When an O atom (bonded to 2 In and 2 Zn; 3.26 Å from the defect) at an O vacancy holding one H (charge +1; as H on metal; the missing O was bonded to 1 In and 3 Zn; nearest metals Zn at 1.7 Å, Zn at 1.9 Å, In at 2.2 Å, Zn at 2.5 Å and Ga at 3.6 Å) in amorphous In-Ga-Zn oxide (In:Ga:Zn = 1:1:4) is calculated with HSE06 on r²SCAN geometries (remark: such values missed their lab check; a learned potential made the glass; the sign means little, as η is near 1), the C_Q(¹⁷O) is -1.92 MHz. When an O atom (bonded to 2 Ga and 2 Zn; 2.82 Å from the defect) at interstitial H (charge -1; as a hydroxyl; nearest metals Ga at 2.4 Å, Ga at 2.5 Å, Zn at 2.5 Å, Zn at 2.7 Å and In at 2.9 Å) in a-InGaZnO$_4$ at a low density of 5.53 g/cm³ is calculated with r2SCAN meta-GGA (remark: such values missed their lab check; a learned potential made the glass; metals trap two of the electrons, and in HSE06 such forms are almost never as stable as charge +1; includes a lasting rearrangement of the glass; the sign means little, as η is near 1), the C_Q(¹⁷O) is -2.31 MHz and the quadrupolar asymmetry parameter η$_Q$ is 0.99. When an O atom (bonded to 3 In; 2.69 Å from the defect) at an O vacancy (charge 0; the missing O was bonded to 2 In, 1 Ga and 1 Zn; nearest metals In at 1.4 Å, Ga at 1.7 Å, Zn at 2.5 Å, In at 2.5 Å and In at 3.7 Å) in amorphous 3:1:1 indium-gallium-zinc oxide is calculated with r2SCAN meta-GGA (remark: such values missed their lab check; a learned potential made the glass), the C_Q(¹⁷O) is 5.63 MHz and the quadrupolar asymmetry parameter η$_Q$ is 0.77. When an O atom (neighbours In at 2.06 Å (which has 5 O), In at 2.10 Å (5 O), In at 2.13 Å (6 O); 2.87 Å from the defect) at an O vacancy holding one H (charge -1; as H on metal; the missing O was bonded to 3 In and 1 Ga; nearest metals In at 1.8 Å, In at 2.4 Å, Ga at 2.6 Å, In at 3.5 Å and In at 3.6 Å) in amorphous 2:1:1 indium-gallium-zinc oxide is calculated with HSE06 on r²SCAN geometries (remark: such values missed their lab check; a learned potential made the glass; it may ionize in a larger cell; metals trap two of the electrons, and in HSE06 such forms are almost never as stable as charge +1; includes a lasting rearrangement of the glass), the C_Q(¹⁷O) is 5.01 MHz and the quadrupolar asymmetry parameter η$_Q$ is 0.50. We ran HSE06 on r²SCAN geometries on an O atom (bonded to 2 In, 1 Ga and 1 Zn; 3.04 Å from the defect) at an O vacancy (charge 0; the missing O was bonded to 2 In and 1 Zn; nearest metals In at 1.4 Å, In at 2.1 Å, Zn at 2.2 Å, In at 3.2 Å and Zn at 3.3 Å) in amorphous 5:1:3 indium-gallium-zinc oxide (remark: such values missed their lab check; a learned potential made the glass) and found that its C_Q(¹⁷O) is 2.12 MHz. We ran LAK on r²SCAN geometries on an O atom (bonded to 1 Ga and 3 Zn; to 1 Ga and 2 Zn without the defect; 3.67 Å from the defect) at an O vacancy (charge +2; the missing O was bonded to 4 Zn; nearest metals Zn at 2.4 Å, Zn at 2.5 Å, Zn at 2.5 Å, Zn at 2.7 Å and Zn at 3.6 Å) in amorphous gallium-zinc oxide (1:5 Ga:Zn) (remark: such values missed their lab check; a learned potential made the glass) and found that its C_Q(¹⁷O) is -2.51 MHz. We ran LAK on r²SCAN geometries on an O atom (bonded to 1 In and 2 Ga; 2.83 Å from the defect) at interstitial H (charge -1; as H on metal; nearest metals Zn at 1.6 Å, Ga at 1.8 Å, In at 3.1 Å, Ga at 3.2 Å and Ga at 3.2 Å) in amorphous 1:2:1 indium-gallium-zinc oxide (remark: such values missed their lab check; a learned potential made the glass; usually not the lowest form at this charge) and found that its C_Q(¹⁷O) is 5.90 MHz. When an O atom (bonded to 1 In and 3 Zn; 2.83 Å from the defect) at an O vacancy holding one H (charge +1; as H on metal; the missing O was bonded to 2 In and 2 Zn; nearest metals Zn at 2.0 Å, Zn at 2.1 Å, In at 2.1 Å, In at 2.4 Å and Zn at 3.4 Å) in amorphous indium-zinc oxide (1:2 In:Zn) is calculated with r2SCAN meta-GGA (remark: such values missed their lab check; a learned potential made the glass), the C_Q(¹⁷O) is -4.19 MHz and the quadrupolar asymmetry parameter η$_Q$ is 0.69. When an O atom (bonded to 2 In, 1 Ga and 1 Zn; 3.13 Å from the defect) at an O vacancy (charge 0; the missing O was bonded to 1 In and 2 Ga; nearest metals Ga at 1.4 Å, Ga at 1.7 Å, In at 2.3 Å, Ga at 3.5 Å and Zn at 3.6 Å) in amorphous 2:3:1 indium-gallium-zinc oxide is calculated with r2SCAN meta-GGA (remark: such values missed their lab check; a learned potential made the glass), the C_Q(¹⁷O) is 2.73 MHz and the quadrupolar asymmetry parameter η$_Q$ is 0.24. When an O atom (bonded to 2 In and 1 Zn; to 3 In and 1 Zn without the defect; 3.63 Å from the defect) at an O vacancy (charge +2; the missing O was bonded to 1 In and 2 Zn; nearest metals In at 2.4 Å, Zn at 2.4 Å, Zn at 2.7 Å, In at 3.6 Å and In at 3.7 Å) in amorphous In-Zn oxide (In:Zn = 5:1) is calculated with LAK on r²SCAN geometries (remark: such values missed their lab check; a learned potential made the glass), the C_Q(¹⁷O) is 4.17 MHz. When an O atom (bonded to 2 In and 1 Ga at 1.85 to 2.17 Å) in amorphous 2:2:1 indium-gallium-zinc oxide (no defects, quench #4) is calculated with r2SCAN meta-GGA (remark: such values missed their lab check; a learned potential made the glass), the C_Q(¹⁷O) is 5.16 MHz and the quadrupolar asymmetry parameter η$_Q$ is 0.56. When an O atom (bonded to 4 Zn at 1.94 to 2.06 Å) in amorphous In-Ga-Zn oxide (In:Ga:Zn = 1:1:2) (defect-free, quenched sample 5) is calculated with HSE06 on r²SCAN geometries (remark: such values missed their lab check; a learned potential made the glass), the C_Q(¹⁷O) is 2.94 MHz.